DFT results

1. fcc Sn: RPBE (remark: doubtful: it includes the strain energy of another functional's geometry) energy referenced to the white-tin (A5) structure 48.49 meV/atom
2. diamond cubic Si (Fd-3m): SCC-DFTB (tight binding) energy referenced to the white-tin (A5) structure -409.4 meV/atom